First-principles data

formula, system, theory, remark, result
"TiO2(001) (anatase, hydroxylated, terminal OH at 4.7 nm⁻²)", "C atom (in C2F3O2; bonded to 3 F and C) of the adsorbed product of the step OH* + CF3COOH → O2CCF3* + H2O, adsorbed at an areal density of 0.78/nm²", r2SCAN ΔSCF on r2SCAN+rVV10 geometries, not checked against measurements; the real surface's full reconstruction is left out; the product may have lower forms, "C 1s binding energy shift relative to C bonded to 3 F and C in gas-phase CF3COOH -1.53 eV; C 1s BE shift due to initial-state effects (ref. C bound to 3 F and C in CF3COOH vapour) -0.18 eV; relaxation contribution to the C 1s chemical shift, referenced to carbon bonded to 3 F and one C in the free CF3COOH molecule -1.35 eV"
Cl-precovered Rh(111) (6.0 Cl per nm²) with adsorbed CH3OH, 1.01 nm² surface supercell, rev-vdW-DF2, this method missed its lab check on clean surfaces, adsorption energy E_ads (negative = bound) -0.75 eV; ΔE_ads relative to the clean surface (positive = weaker adsorption) -0.10 eV
anatase polymorph of TiO2 doped substitutionally with 1 La (for Ti) and interstitially with 1 H per 16 formula units, "most stable of the arrangements considered, mechanically free, symmetry Pm", r2SCAN+rVV10, not checked against measurements, average bond length at the Ti sites 1.939 angstrom; shortest Ti bond length 1.715 angstrom; Ti effective coordination number 5.7; maximum Ti displacement from the ideal position 0.30 angstrom; average bond length at the La sites 2.337 angstrom; shortest La bond length 2.301 angstrom
amorphous SiO2 surface with OH at an areal density of 4.1 nm⁻², "Hf atom (in a molecule with no bond to the surface; bonded to 2 Cl and 10 C) of intact adsorbed HfCp2Cl2, adsorbed at an areal density of 0.69/nm²", PBEsol ΔSCF on r2SCAN+rVV10 geometries, "its lab check passed, but had no case like this; one small patch, and a learned potential made the glass; the surface is metastable, as it has a lower form; its calibration, in a metal, may not carry over; less sure for a transition metal in a compound", "Hf 4f7/2 BE (vs. E_vac of the adsorbate-free surface, one-point calibration to experiment) 21.67 eV"